[MS0] In2Ga2AlP4Sb [Pm] (remark: doubtful: it includes the strain energy of another functional's geometry): mixing energy relative to In4AlP4Sb and Ga4AlP4Sb in the R3m structure = 15.74 meV per atom
[MS0] Al2GaIn7P8Sb2 [Pm, No. 6] (remark: doubtful: it includes the strain energy of another functional's geometry): mixing energy relative to In4AlP4Sb and Ga4AlP4Sb in the R3m structure = 9.176 meV per atom